{"formula": "LuFCl2", "sg": "C2/c", "case": "at 12 GPa", "xc": "DSH", "computed Eg [eV]": 7.80}